Calculated properties

compound & symmetry & functional & shear modulus [GPa] & modulus of elasticity [GPa] & experimental value \\
\hline
Sc$_{4}$Rh$_{3}$Sn & R-3m & DFT-r2SCAN & 36 & 99 & - \\
1T-GeS$_{2}$ & - & r2SCAN+rVV10 & 27 & 67 & GeS2 (amorphous): shear modulus 6.06 GPa (glass, listed for glass transition range), Young's modulus 20 GPa \\
Y2Sc2C3 & I213 & r2SCAN+rVV10 & 31 & 81 & - \\
Ga$_{2}$O$_{3}$ & Pnma & DFT-r2SCAN & 81 & 212 & Ga2O3 (β, C2/m): shear modulus 88 GPa (Voigt average from measured single-crystal stiffnesses), Young's modulus 261 GPa (single crystal, nanomechanical resonators) \\
Cu$_{3}$GaS$_{4}$ & I-42m & DFT-r2SCAN & 27 & 72 & - \\
NbRuB & Pmma & DFT-r2SCAN & 146 & 375 & - \\
AgIn$_{3}$P$_{2}$Te$_{2}$ & P-4m2 & r2SCAN+rVV10 & 20 & 54 & - \\
Ac$_{3}$FeAl$_{2}$O$_{9}$ & C2/m & r2SCAN+U & 123 & 305 & - \\
rutile MgF$_{2}$ & P4$_{2}$/mnm & DFT-r2SCAN & 55 & 141 & shear modulus 54.6 GPa (rutile, single crystal, 293 K, Hill average from single-crystal constants, ultrasonic pulse), Young's modulus 142 GPa (polycrystal, 293 K, hot pressed) \\
Li$_{2}$Mg$_{2}$W$_{2}$O$_{9}$ & P-3c1 & DFT-r2SCAN & 49 & 126 & - \\
La$_{2}$Pt$_{5}$B$_{2}$ & P4/mmm & DFT-r2SCAN & 43 & 116 & - \\
Zr$_{2}$N$_{2}$Te & C2/c & DFT-r2SCAN & 37 & 95 & - \\
HgV$_{2}$TeO$_{8}$ & P2$_{1}$/c & DFT-r2SCAN & 15 & 38 & - \\
Nb$_{2}$AuC & R-3m & DFT-r2SCAN & 75 & 200 & - \\
MnTaN$_{2}$ & Cmcm & DFT-r2SCAN & 139 & 344 & - \\
Y4RhPd15 & P4/mmm & DFT-r2SCAN & 55 & 146 & - \\
Ti$_{6}$AlSnO & Pmn2$_{1}$ & DFT-r2SCAN & 53 & 139 & - \\
LiInSe & R-3m & r2SCAN+rVV10 & 19 & 48 & - \\
Sr2Ca3V3O13 & P-3 & r2SCAN+U & 37 & 97 & - \\
Cs$_{4}$HfSeS$_{3}$ & P-43n & r2SCAN+rVV10 & 5 & 15 & - \\
NaLa$_{2}$Th$_{2}$B & P-3m1 & DFT-r2SCAN & 15 & 36 & - \\
beta-CdUO$_{4}$ & - & DFT-r2SCAN & 44 & 120 & - \\
OsPd8Au3Sn12 & P2/m & DFT-r2SCAN & 29 & 81 & - \\
NiTi(PO$_{4}$)$_{2}$ & P2$_{1}$/c & r2SCAN+U & 65 & 159 & - \\